At the r2SCAN level, CsTlIrF6 [P312] shows a net magnetic moment of 0.00 μB/atom.

According to r2SCAN, MnIrZn2 [P4/mmm] has a net magnetic moment of 0.00 μB/atom.

According to r2SCAN, CrPt2Al4 [R-3m] has a net magnetic moment of 0.00 μB/atom.

At the r2SCAN+U+rVV10 level, K2CuBr4 [P4/mmm] shows a net magnetic moment of 0.00 μB/atom.

At the r2SCAN+U level, Ti2Si2O7 [C2/m] shows a net magnetic moment of 0.00 μB/atom.

According to r2SCAN, YCu6O8Br [Fm-3m] has a net magnetic moment of 0.12 μB/atom.

According to r2SCAN+rVV10, La3N [P63/mcm] has a net magnetic moment of 0.48 μB/atom.

At the r2SCAN+U level, CsHgUBr6 [P-31c] shows a net magnetic moment of 0.00 μB/atom.

At the r2SCAN level, Sr5In2Ge [I4/mcm] shows a net magnetic moment of 0.20 μB/atom.

According to r2SCAN+U, NiCrO4·H2O [C2/c] has a net magnetic moment of 0.00 μB/atom.

At the r2SCAN level, MgZr2Ir9 [P4/mmm] shows a net magnetic moment of 0.00 μB/atom.

According to r2SCAN, EuSeO4 [Cmcm] has a net magnetic moment of 1.16 μB/atom.